When ordered Hf₀.₇₅Zr₀.₂₅S₂ (space group Pm) is calculated with DFT (LDA) (remark: doubtful: it includes the strain energy of another functional's geometry), the excess enthalpy over a mechanical mixture of R3̄m HfS₂ and R3̄m ZrS₂ is 0.590 meV atom⁻¹.
When Al₅As₃O₃ (space group Pmm2) is calculated with DFT-r2SCAN, the average volume per atom is 19.2 Å3/atom.
We ran DFT-PBEsol on ordered Cs₀.₅Rb₀.₅Li₂Bi (space group Pmm2) and found that its modulus of rigidity (Hill average) is 9.82 GPa, its Young's modulus (Voigt–Reuss–Hill average) is 24.32 GPa, its Γ-point frequency of the computational cell's topmost phonon branch is 377.7 cm^-1, its VRH Poisson's ratio is 0.238, its longitudinal wave velocity of the polycrystalline aggregate is 2.553 km s⁻¹ and its polycrystalline transverse sound velocity is 1.497 km s⁻¹.
We ran GW (G₀W₀@r2SCAN) on CsScCdBr₆ (space group P312) and found that its calculated band gap is 5.75 eV.
When PtCuGa (space group P6₃/mmc) is calculated with DFT-r2SCAN, the formation enthalpy is -0.38 eV atom⁻¹.
We ran r2SCAN+D3(BJ) on HfSeTe (space group P3m1) ((0001) in-plane biaxial strain of +3%, no out-of-plane cell relaxation) and found that its calculated band gap is 0.49 eV.
We ran LAK on ordered ReSSe₀.₅Te₀.₅ (space group P3m1) and found that its calculated band gap is 0.00 eV.
We ran SevenNet-0 (machine-learned potential) on VMoGe₄ (space group Cmmm) and found that its average volume per atom is 15.2 Å3/atom.
We ran BLYP on NaBaLaWO6 (space group F-43m) and found that its average volume per atom is 16.5 Å3/atom.
We ran DFT-HSE06 on Ag₂Zn (space group I4/mmm) (+1.2% (100) biaxial strain) and found that its calculated band gap is 0.00 eV.
We ran DFT-HSE06 on ordered In₀.₅Ga₀.₅P₀.₇₅Sb₀.₂₅ (space group R3m) (remark: doubtful) and found that its calculated minimum vertical band gap is 0.286 eV.
When GaAsO₃ (space group R3m) is calculated with SevenNet-0+D3(BJ) (machine-learned potential), the formation enthalpy is -1.51 eV atom⁻¹.
We ran PBEsol+DMFT on HfZrMoN₃ (space group P6₃mc) and found that its calculated band gap is 0.00 eV.
We ran DFT-r2SCAN on RhAg4 (space group I4/m) (+2.4% uniaxial strain along [001]) (remark: without LO-TO splitting) and found that its ω_max(Γ) is 172 cm^-1.
When MgZrNi₄ (space group F4̄3m) is calculated with DFT-PBEsol (remark: without LO-TO splitting), the ω_max(Γ) is 360 cm^-1.
We ran SOGGA on TiMoP₂ (space group P3̄m1) (remark: without LO-TO splitting) and found that its ω_max(Γ) is 427 cm^-1.
When Ti₂Pt₃ (space group C2/m) is calculated with DFT-r2SCAN, the lattice parameter a is 8.740 Å, the unit-cell parameter b is 3.895 Å, the c-axis lattice parameter is 6.118 Å, the theoretical density is 14.72 g cm⁻³, the average distance from each atom to its closest neighbor is 2.680 Å and the angle between the a and c axes of the conventional cell is 132.5 degrees.
When Au₄Ca₄BiSb₃ (space group P4̄3m) is calculated with DFT-PBEsol, the formation enthalpy is -0.81 eV atom⁻¹.
We ran MN15-L on Na₄SrAs₂ (space group R3̄m) and found that its electron effective mass m* is 0.12 m_e.
When Ba₃Ca₃BiSb₂H₃ (space group R32) is calculated with B1WC, the excess enthalpy over a mechanical mixture of P6̄m2 BaCaBiH and P6̄m2 BaCaSbH is 0.452 meV atom⁻¹.
We ran GAM on KClF₂ (space group R3̄m) and found that its average electronic part of the relative permittivity is 2.060, its orientationally averaged refractive index in the long-wavelength limit is 1.435 and its birefringence (n_e − n_o) is 0.266.
When Li₂TlGaS₄ (space group I4̄) is calculated with DFT-PBEsol, the compression modulus is 41 GPa.
We ran DFT-HSE06 on V2MoAu (space group P4/mmm) and found that its formation enthalpy is 0.00 eV atom⁻¹.
We ran AM05 on VPt₂Al (space group Fm3̄m) and found that its wavenumber of the lowest-lying optical phonon at the Brillouin zone centre (negative if imaginary) is 41.45 cm^-1.
When Sc₃InO₄Cl₂Br₂ (space group Fmm2) is calculated with rVV10 (remark: doubtful), the directionally averaged hole effective mass (harmonic mean) is 1.645 m_e.
When HgSnSe (space group Cmme) (P = 1.5 GPa) is calculated with DFT-HSE06, the density of states within about 0.2 eV of the Fermi energy is 0.093 states/eV per atom.
We ran DFT-r2SCAN on magnesium cyanamide (space group R3̄m) (P = 8 GPa) and found that its directionally averaged hole effective mass (harmonic mean) is 1.095 m_e.
We ran rVV10 on VWS₂Te₂ (space group P3m1) and found that its density of states within about 0.2 eV of the Fermi energy is 0.339 states/eV per atom, its spin polarization around the Fermi energy is -70.69 %, its modulus of rigidity (Hill average) is 22.73 GPa, its Young's modulus (Voigt–Reuss–Hill average) is 58.48 GPa, its c11 is 144.7 GPa and its c12 is 36.70 GPa.
We ran DFT-PBEsol on aluminum orthovanadate (space group F4̄3m) and found that its wavenumber of the lowest-lying optical phonon at the Brillouin zone centre (negative if imaginary) is 24.68 cm^-1, its average electronic part of the relative permittivity is 2.563, its orientationally averaged refractive index in the long-wavelength limit is 1.601 and its birefringence (n_e − n_o) is 0.000.
When ordered Mg₀.₂₅Cd₀.₂₅Zn₀.₅S (space group I4̄2m) is calculated with r2SCAN+D3(BJ)-ATM, the formation enthalpy is -1.14 eV atom⁻¹.
We ran DFT-r2SCAN on RhPt₃ (space group P4/mmm) (remark: without LO-TO splitting) and found that its ω_max(Γ) is 205 cm^-1.
We ran PET-OMat-S (machine-learned potential) on aluminium phosphide (space group P4₂/mnm) and found that its wavenumber of the lowest-lying optical phonon at the Brillouin zone centre (negative if imaginary) is 50.99 cm^-1.